Computed values

Q: What does HSE12+SOC give for CdZn₃Te₄ (P4̄m2, #115)?
A: The theoretical minimum direct band gap is 1.902 eV.

Task: estimate the SevenNet-0 (machine-learned potential) result for InGeBi (Cm, #8) (remark: doubtful: it relaxed to a cell whose proportions differ from the given one's by over 8%).
Answer: arithmetic mean of the Voigt and Reuss shear moduli 4.00 GPa, polycrystalline Young's modulus (Hill) 11.59 GPa, polycrystalline Poisson's ratio ν (Hill average) 0.450, longitudinal sound velocity vl (polycrystalline) 2.348 km s⁻¹, shear sound speed (polycrystalline) 0.706 km s⁻¹ and Debye temperature from elastic constants 79.47 K

Q: What does r2SCAN give for La₃ZnIn₂ (P4/mmm, #123)?
A: The elastic tensor component C33 is 66.21 GPa, the elastic tensor component C44 is 39.42 GPa, the orientationally averaged unscreened plasma frequency is 3.245 eV, the in-plane Drude plasma frequency is 3.270 eV, the c-axis unscreened plasma energy is 3.195 eV and the direction-averaged ρλ is 23.56 10⁻¹⁶ Ω m².

Q: What does r2SCAN give for Cu₂CdGeSe₃Te (Cm, #8)?
A: The lowest optical phonon frequency at Γ (imaginary shown as negative) is 45.57 cm-1.